When interstitial Se in Zn3BeSe4 (I-42m) is calculated with r²SCAN with HSE06 band edges, the 0–0 transition energy for electron capture starting from charge state +1 is 2.52 eV, the Franck–Condon relaxation energy on electron trapping by the +1 charge state is 0.26 eV, the mean energy of the phonons coupled to electron capture by a center of charge +1 is 35 meV, the lower limit on the Huang–Rhys factor for electron capture by a center of charge +1 is 7.5, the classical ΔEb for nonradiative electron capture at charge +1 is 4.87 eV and the luminescence peak if a centre of charge +1 captures an electron radiatively is 2.26 eV.